When substitutional Cu on an In site with added H near the amorphous HfO2/amorphous In2O3 interface (3.2 Å into the a-In2O3 from interface 1) is calculated with TASK (remark: one site in one model; a metastable level in HSE06; the glass itself may hold the carrier; its depth differs with its charge; not checked against measurements), the transition level above valence band of amorphous In2O3 (+1/0) is 1.03 eV.